First-principles data

Within r2SCAN meta-GGA, palladium at an interstitial site in InAl<sub>3</sub>P<sub>4</sub> (space group P-43m) (an ordered alloy) is found to have a nearest-neighbor Pd-P distance (charge state +1) of 2.39 angstrom.